Task: estimate the r²SCAN result for Al on Hf's site next to Ba on Hf's site in monoclinic HfO2 (space group P21/c) (charge -3, atom: O with 1 Al at 1.78 Å, 1 Hf at 2.01 Å and 1 Ba at 2.43 Å, 1.8 Å from the defect).
Answer: ground-state Bader charge of O -1.44 e and Δq$_{Bader}$(O) relative to the pristine bulk -0.15 e